| crystal | symmetry | system | method | remark | result |
|---|---|---|---|---|---|
| S(O)2(OH)(OOH) + Si(OH)(SiH3)3 reaction yielding H2SO4 + Si(OH)(SiH3)2(OSiH3) in water | - | purely implicit solvation in pure water, undissociated molecules at 1 M | DLPNO-CCSD(T)/CBS//B3LYP-D4 plus ωB97M-V/SMD solvation | checked against only a few measurements | Gibbs free energy of reaction at 25 °C -545.6 kJ mol⁻¹ |
| gaseous SnCl3(OEt) | - | name: trichloro(ethoxo)tin | ωB97M-V//ωB97X-D3(BJ) | - | E(anion, optimized) − E(anion, neutral geometry) -1.36 eV |
| the aqueous equilibrium [Ba(H2O)9]²⁺ + C6H4O2²⁻ ⇌ [Ba(C6H4O2)(H2O)8] + H2O | - | ligand, in any protonation state: catecholate | ωB97M-V/SMD//B3LYP-D4 with no outer waters | this method missed its lab check; the method's mean absolute error on like measurements is 8.1 log units | log10 K_assoc at T = 25 °C 11.6; standard Gibbs energy of reaction (Δ_rG°) at 25 °C -66.2 kJ mol⁻¹ |
| 3C-SiC | F-43m | Se on C's site, charge +2 | DFT (PBEsol) | - | direction-independent on-site spring constant k of selenium 20.7 eV/Å² |
| reaction SiCl4(g) + SiHCl3(g) → Si2Cl6(g) + HCl(g) | - | - | transition-state theory with Eckart tunneling on ωB97M-V//ωB97X-D3(BJ) | not checked against measurements | log₁₀ reaction probability per collision (100 °C, high-pressure limit) -46.6; log₁₀ reaction probability per collision (200 °C, high-pressure limit) -37.8; log₁₀ reaction probability per collision (300 °C, high-pressure limit) -32.1; log₁₀ reaction probability per collision (400 °C, high-pressure limit) -28.0 |
| pristine am-InGaZnO4 surface | - | N atom (bonded to 2 C and Si, and to Zn of the surface; one of 2 alike) of intact adsorbed SiMe2(NMe2)2, adsorbed at a surface density of 0.86 × 10¹⁴ per cm² | r2SCAN on r2SCAN+rVV10 geometries | one small patch, and a learned potential made the glass | ground-state QTAIM charge of N -1.49 e; Bader charge of N with the core hole (hole charge included) -1.31 e; Bader electrons gained by the adsorbate upon core-hole creation (overestimates the charge transfer) 0.17; spread of the N 1s initial-state shifts across like atoms (highest minus lowest) 0.10 eV |
| amorphous phase of In-Ga-Zn-O with 3:1:2 cation stoichiometry | - | Zn atom (bonded to 4 O at 1.94 to 1.99 Å), melt-quench model no. 3, without defects | HSE06 on r2SCAN geometries | such values missed their lab check; a learned potential made the glass | C_Q(⁶⁷Zn) -8.5 MHz |
| PdSi | Pnma | off-center N on Pd's site | DFT (r2SCAN) | not checked against measurements | ΔE_f relative to the most stable N site (Pd-rich limit set by E_f = 0 for a native defect) 0.00 eV; ΔE_f relative to the most stable N site (Si-rich limit set by E_f = 0 for a native defect) 0.00 eV; formation energy relative to the most stable N site, at the midpoint of the chemical potential range 0.00 eV |
| the gas-phase dissociative ionization e⁻ + PH2Et → PH2⁺ + C2H5 + 2 e⁻ | - | - | CCSD(T)//ωB97X-D3(BJ) | not checked against measurements | thermodynamic threshold (T = 0 K) 12.71 eV |
| gaseous MoCl5(NHtBu) | - | name: (tert-butylamido)pentachloromolybdenum | B2GP-PLYP-D3(BJ)//ωB97X-D3(BJ) | not checked against measurements | vertical detachment energy (VDE) of the anion as a loosely bound fragment complex 3.71 eV |
| AlN | - | boron dopant on a nitrogen site (B_N) | hybrid DFT (HSE06) | - | PL FWHM (300 K, hole capture, initial charge -1) 0.58 eV |
| As-substituted θ-CuAl2(001) (Al-terminated, one Al → As, site depth 2.3 Å) | - | - | rev-vdW-DF2 | metastable, as the impurity lies lower away from the site | Δz of As from the topmost clean-surface atoms (positive outward) -2.20 Å; off-site displacement of As 0.09 Å; shortest As–Cu distance 2.60 Å; shortest As–Al distance 2.63 Å; Bader charge on As -0.86 e; largest atomic displacement in the host lattice 0.21 Å |